Q: What does AM05 give for Al2 Hf1 O6 Sr1 (I-42m)?
A: The calculated bandgap energy is 3.23 eV.

Q: What does GGA-PBE give for Co8 Nb1 Ti3 (P-4m2) (ε = +2% along [110], all other strain components zero)?
A: The mean density of states in a window of roughly ±0.4 eV centred on EF is 1.455 states/eV per atom.